When PbSnSSe [R3m] (at 0.5 GPa) is calculated with PET-OMAD-S (machine-learned potential), the lowest optical phonon at the zone centre (negative if imaginary) is 40.91 cm⁻¹.
When Ag3As11 [Cm] (+2% biaxial (001) strain at constant perpendicular cell length) is calculated with DFT-PBEsol, the lowest optical phonon at the zone centre (negative if imaginary) is 38.13 cm⁻¹.
We ran DFT (r2SCAN) on CsK3Au2Bi2 [Pm] and found that its mean distance from Cs to its 2 nearest neighbours is 3.676 Å and its mean distance from K to its 2 nearest neighbours is 3.524 Å.
When Ti3Ru [P4/mmm] is calculated with DFT (r2SCAN), the phonon-limited resistivity at 300 K is 43.1 μΩ cm.
We ran DFT (r2SCAN) on Cd3Sn2SeTe4 [I4mm] (lattice fixed to that of Pb3Sn2SeTe4) and found that its theoretical band gap is 0.00 eV.
When CdPb3Se2STe [Cm] is calculated with hybrid DFT (HSE06), the volume is 32.1 Å³/atom.
When Ag4S3 [I41/amd] is calculated with DFT (r2SCAN), the density of states within about 0.4 eV of the Fermi level is 0.386 states/eV per atom.
We ran hybrid DFT (HSE06) on MgZr2Si [P4/mmm] (lattice fixed to that of MgZr2Ga) and found that its theoretical band gap is 0.00 eV.
When Zr3S2Se4 [R3] ([0001] axis strained uniaxially by +1%) is calculated with PET-OMat-S+D3(BJ) (machine-learned potential) (remark: without LO-TO splitting), the top optical phonon is 309 cm-1.
We ran DFT-PBEsol on Sn2GeSi5 [Pm] and found that its theoretical band gap is 0.00 eV.
We ran DFT (r2SCAN) on MgPd2Ag [Fm-3m] and found that its electron-phonon coupling constant λ is 0.106 and its electrons' mean free path at 300 K is 47.84 nm.
When 3R-InSe is calculated with HSE06+D3(BJ), the theoretical smallest direct gap is 1.149 eV. In experiments on it, the smallest direct gap is 1.35 eV (rhombohedral).
When Ba2AgCuAl6 [R-3m] is calculated with PET-OMat-S (machine-learned potential), the elastic constant C44 is 23.67 GPa, the Poisson's ratio (Hill average) is 0.372, the longitudinal speed of sound in a polycrystal is 4.075 km/s, the transverse speed of sound in a polycrystal is 1.837 km/s and the elastic Debye temperature is 214.2 K.
When TaMo2N [C2/m] (lattice fixed to that of TaV2N) is calculated with DFT (LDA), the density of states within about 0.2 eV of the Fermi level is 0.514 states/eV per atom and the mean Fermi velocity is 5.467 10⁵ m/s.
We ran DFT-PBEsol on Sr2CAs2ClBr [Cm] and found that its energy of formation is -0.96 eV/atom.
We ran DFT-PBEsol on CsGaTe2 [P-1] and found that its hole mass (harmonic mean over directions) is 0.817 m_e and its energy relative to the C2/c structure is 2.07 meV/atom.
We ran DFT (r2SCAN) on AlGeSb [P-3m1] and found that its energy of formation is -0.03 eV/atom.
When Mn3Ni2 [Immm] is calculated with hybrid DFT (HSE06) (remark: doubtful), the lowest optical phonon at the zone centre (negative if imaginary) is -230.6 cm⁻¹.
When CuIn3Sb2S2 [P-4m2] is calculated with TM, the volume is 27.0 Å³/atom.
We ran DFT-PBEsol on Ti2TaN3 [Immm] (remark: without LO-TO splitting) and found that its top optical phonon is 595 cm-1.
We ran OFR2 on Mg2ZnCdTe4 [Pm] ((001)-plane biaxial strain: -1.2%) and found that its energy relative to the unstrained cell is 2.309 meV/atom and its mean in-plane stress, positive in tension is -0.795 GPa.
When Ba2ZrTiO6 [Fm-3m] is calculated with DFT-PBEsol (remark: doubtful: two programs disagree under PBEsol), the static permittivity is 115.1.
When W2Pt3 [I4/mmm] is calculated with hybrid DFT (HSE06), the volume is 15.2 Å³/atom.
When BeCd3Se2Te2 [Pmm2] (on the lattice of BeMg3Se2Te2) is calculated with SevenNet-l3i5 (machine-learned potential) (remark: without LO-TO splitting), the top optical phonon is 426 cm-1.